According to r²SCAN+rVV10, (3-aminopropyl)triethoxysilane adsorbed on dried amorphous SiO2, with strained, exposed Si and 1.4 free OH per nm² (coverage 0.69 per nm², intact) (remark: this method missed its lab check; one small patch, and a learned potential made the glass; the surface is metastable, as it has a lower form) has an adsorption energy (negative if bound) of -2.66 eV. At the PBEsol level, perovskite SrTiO$_{3}$ with 2 substitutional Nb_Ti and 1 V_Sr in 8 formula units (lowest arrangement found, stress-free, space group P2, pseudocubic axes a ≤ b ≤ c) (remark: not checked against measurements) shows a cell length a of 3.882 Å, a unit cell parameter b of 3.892 Å, a unit cell parameter c of 3.947 Å, a V/Z of 59.63 Å3, an average cation–anion–cation bond angle between linked octahedra of 169.2 deg and a max. cell-angle deviation from 90° of 0.1 deg. According to r²SCAN on r²SCAN+rVV10 geometries, a Cl atom (bonded to Zr, and to Hf of the surface; Cl-Zr 2.57 Å, Cl-surface Hf 2.62 Å) of intact adsorbed ZrCl4 on non-crystalline HfO$_{2}$ carrying 6.7 OH per nm² of surface (coverage 0.84 per nm²) (remark: one small patch, and a learned potential made the glass; a bond of the surface opens) has a ground-state q$_{Bader}$(Cl) of -0.68 e, a Bader charge on core-ionised Cl, counting the hole's positive charge of 0.03 e and a screening electrons gained by the adsorbate with the core hole (Bader count, which overstates charge transfer) of 0.20. At the PBE0-D4//rev-vdW-DF2 level, the sublimation Ga2(OSiMe3)2H4(s) → Ga2(OSiMe3)2H4(g) (molecular crystal, space group C2/c, 2 formula units per primitive cell, hypothetical packing copied from the Al analogue) (remark: the same calculation in rev-vdW-DF2 missed its lab check on differences between like compounds) shows a static energy of sublimation ΔE$_{sub}$, phonons and molecular vibrations excluded of 94.8 kJ mol⁻¹, an approximate solid-to-gas enthalpy change at 298 K (static energy change − 2RT) of 89.8 kJ mol⁻¹ and a D4 dispersion correction to the static sublimation energy of 113.2 kJ mol⁻¹. At the harmonic transition-state theory on RPBE//rev-vdW-DF2 level, the decomposition of surface-bound MoF$_{6}$ to surface-bound MoF$_{5}$ and F on Mo(110) already carrying 10.7 F adatoms per nm² (1.12 nm² cell) (remark: the layer has a lower arrangement that the search missed; the layer rearranges into a higher form than its reference, and a lower one may exist; any barrier to entering the layer is left out; DFT didn't follow the whole path; may be too fast, as any rise to the separated fragments isn't counted) shows a log₁₀ of the reaction probability per gas-surface collision at 300 °C, without blocking by the layer of -3.3. According to ωB97M-V without VV10//ωB97X-D3(BJ), gaseous In(vinyl) (name: vinylindium) (remark: not checked against measurements) has a mean electronic polarisability at zero frequency of 11.1 Å3. According to r2SCAN, a F$_{i}$-Al$_{Ga}$ pair in wurtzite GaN in No. 186 (charge +1, Cs symmetry, local vibrational mode: the 6th highest of 7, in a phonon gap) (remark: its lab check passed, but had no case like this) has a vibrational frequency in the harmonic approximation of 402 cm^-1. According to RPBE on rescaled r²SCAN geometries, H at a vacancy trap on the Si sublattice of Pd$_{2}$Si in No. 189 (the lowest of the inequivalent Si sites) (remark: not checked against measurements) has a base-10 logarithm of the number of vacancies per host atom needed to bind half of the hydrogen atoms at 100 °C of -9.2, a base-10 logarithm of the number of vacancies per host atom needed to bind half of the hydrogen atoms at 400 °C of -5.3 and a base-10 logarithm of the number of vacancies per host atom needed to bind half of the hydrogen atoms at 800 °C of -3.4.